When GaIrSrBa (#160) is calculated with r2SCAN+rVV10, the layer spacing in the crystal is 8.44 Å and the shortest contact between layers is 4.88 Å. When SnPuKS3 (#11) is calculated with r2SCAN+rVV10, the layer spacing in the crystal is 11.00 Å and the shortest contact between layers is 3.41 Å. We ran r2SCAN+rVV10 on IrCoTe4 (#10) and found that its layer spacing in the crystal is 5.49 Å and its shortest contact between layers is 3.55 Å. When Sn2SbSe6 (#12) is calculated with r2SCAN+rVV10, the layer spacing in the crystal is 6.24 Å and the shortest contact between layers is 3.61 Å. When C8H12N6NiO6 (#14) is calculated with r2SCAN+rVV10, the layer spacing in the crystal is 3.83 Å and the shortest contact between layers is 1.86 Å. We ran r2SCAN+rVV10 on zinc hypophosphite (#51) and found that its layer spacing in the crystal is 7.23 Å and its shortest contact between layers is 2.58 Å. We ran r2SCAN+rVV10 on ordered IrSeBr0.5Cl0.5 (#25) and found that its layer spacing in the crystal is 7.43 Å and its shortest contact between layers is 3.60 Å. When PdNiBa4 (#15) is calculated with r2SCAN+rVV10, the layer spacing in the crystal is 8.92 Å and the shortest contact between layers is 4.49 Å. When MoVTe4 (#8) is calculated with r2SCAN+rVV10, the layer spacing in the crystal is 6.67 Å and the shortest contact between layers is 3.73 Å. When BiSn3S6 (P21/m) is calculated with r2SCAN+rVV10, the layer spacing in the crystal is 8.69 Å and the shortest contact between layers is 3.14 Å. When UTe2Cl2 (C2/m) is calculated with r2SCAN+rVV10, the layer spacing in the crystal is 6.64 Å and the shortest contact between layers is 3.34 Å. When AlYSe3 (#36) is calculated with r2SCAN+rVV10, the layer spacing in the crystal is 10.39 Å and the shortest contact between layers is 3.96 Å. When NiTa2Te6 (#12) is calculated with r2SCAN+rVV10, the layer spacing in the crystal is 6.77 Å and the shortest contact between layers is 3.80 Å. We ran r2SCAN+rVV10 on PtCa3Sr (#31) and found that its layer spacing in the crystal is 7.04 Å and its shortest contact between layers is 4.05 Å. When palladium(II) nitrate (#14) is calculated with r2SCAN+rVV10, the layer spacing in the crystal is 4.37 Å and the shortest contact between layers is 2.71 Å. When C2H6ClCuSe (P21/c) is calculated with r2SCAN+rVV10, the layer spacing in the crystal is 6.99 Å and the shortest contact between layers is 2.41 Å. When AuRhBa4 (#15) is calculated with r2SCAN+rVV10, the layer spacing in the crystal is 8.89 Å and the shortest contact between layers is 4.42 Å. We ran r2SCAN+rVV10 on Ca2YRh (Amm2) and found that its layer spacing in the crystal is 8.27 Å and its shortest contact between layers is 4.00 Å. We ran r2SCAN+rVV10 on Ta2CuS6 (#12) and found that its layer spacing in the crystal is 5.92 Å and its shortest contact between layers is 3.43 Å. We ran r2SCAN+rVV10 on IrPd3Te8 (#12) and found that its layer spacing in the crystal is 5.23 Å and its shortest contact between layers is 3.31 Å. When V2MoS6 (C2/m) is calculated with r2SCAN+rVV10, the layer spacing in the crystal is 6.01 Å and the shortest contact between layers is 3.43 Å. We ran r2SCAN+rVV10 on Si2Se (#63) and found that its layer spacing in the crystal is 9.72 Å and its shortest contact between layers is 3.81 Å. When Zn3SrBa (#63) is calculated with r2SCAN+rVV10, the layer spacing in the crystal is 15.01 Å and the shortest contact between layers is 4.52 Å. When AlHS (Pnnm) is calculated with r2SCAN+rVV10, the layer spacing in the crystal is 5.84 Å and the shortest contact between layers is 2.69 Å.